First-principles data

HSE predicts that SbAs3S4Te2 (space group Cm) (with the lattice vectors of SbGa3S4Te2) has an electron effective mass of 0.74 m_0.
DFT-LDA predicts that C8H4P2 (space group P21/c) (remark: doubtful) has an electron effective mass of 1.43 m_0.
r²SCAN+D3(BJ) predicts that O1-NiO2 (space group P-3m1) (uniaxial [0001] strain of -3%) has an electron effective mass of 0.80 m_0.
r²SCAN predicts that SbGaF6 (space group R-3) (remark: doubtful) has an electron effective mass of 0.70 m_0.
HSE06+D3 predicts that C2N2Te (space group Cmce) (under 3 GPa) has an electron effective mass of 0.78 m_0.
rev-vdW-DF2 gives ordered BiSe1.75S0.25 (space group Cm) (remark: doubtful) an electron effective mass of 0.22 m_0.
r²SCAN+D3(BJ) predicts that MgGeN2 (space group R-3m) has an electron effective mass of 0.41 m_0.
GGA-PBEsol predicts that Li3TaSe4 (space group I-42m) has an electron effective mass of 1.21 m_0.
TM gives NaLiNb2S4 (space group P-3m1) an electron effective mass of 0.57 m_0.
r²SCAN gives Y3AlO6 (space group R3) (under 9 GPa) an electron effective mass of 0.72 m_0.
rev-vdW-DF2 predicts that As2S2Se (space group R-3m) has an electron effective mass of 0.16 m_0.
GLLB-SC gives Mg2BeCd3Se6 (space group P3m1) an electron effective mass of 0.18 m_0.
r²SCAN+D3(BJ) predicts that NbS2H (space group R3m) has an electron effective mass of 0.72 m_0.
HSE12 gives Ca2CrO3I (space group P4/nmm) an electron effective mass of 2.19 m_0.
mTASK predicts that YAgSSe (space group P21) (under 2 GPa) has an electron effective mass of 0.41 m_0.
TASK gives Li4ZrS4 (space group I-42m) an electron effective mass of 1.00 m_0.
GGA-PBEsol predicts that LiTiCoSn (space group F-43m) has an electron effective mass of 4.53 m_0.
HSE predicts that Cd3Mg3S2Se4 (space group P3m1) (uniaxial [11-20] strain of -3%) has an electron effective mass of 0.19 m_0.
DFT-LDA gives monoclinic benzene (C6H6) (under 1 GPa) an electron effective mass of 1.07 m_0.
GGA-PBEsol predicts that BaAlBO3F2 (space group P63/m) (at 12 GPa) has an electron effective mass of 0.92 m_0.
r²SCAN+D3(BJ) gives C12H12S4 (space group P21/c) (under 2 GPa) (remark: doubtful) an electron effective mass of 8.33 m_0.
r²SCAN+rVV10 predicts that InSbS2 (space group R3m) (+1.5% equibiaxial strain in (0001), other strain components zero) (remark: doubtful) has an electron effective mass of 1.10 m_0.
r²SCAN+D3(BJ) gives YCuP2Se6 (space group P-31c) an electron effective mass of 0.75 m_0.
LAK gives C14H16N2S6 (space group P-1) (under 4 GPa) an electron effective mass of 1.36 m_0.